rSCAN gives cubic Be4Te3O (space group P-43m) (remark: doubtful: it includes the strain energy of another functional's geometry) an energy of mixing from BeTe and BeO in the F-43m structure of 432.1 meV/atom.

PET-OMat-S (machine-learned potential) gives tetragonal Be2TeO (space group P-4m2) (remark: doubtful: the cell and its end members may not have kept one structure) an energy of mixing from BeTe and BeO in the F-43m structure of 658.5 meV/atom.